## Nb2TiVO8 in Cm
PBEsol results
shortest distance from V to its first shell of neighbours: 1.852 Å
longest distance from V to its first shell of neighbours: 2.187 Å

## hexagonal Mg2Ni, +0.5% isotropic strain within the (11-20) plane
EAM (force field) results
remark: doubtful: it relaxed to a cell whose proportions differ from the given one's by over 8%
energy relative to the unstrained cell: 0.230 meV/atom
mean in-plane stress, positive in tension: 0.370 GPa